DFT results

ZrWSe4 (Pc) was studied in GFN1-xTB (tight binding) (remark: doubtful: it relaxed to a cell whose proportions differ from the given one's by over 8%), where its elastic Debye temperature θ_D equals 235.9 K.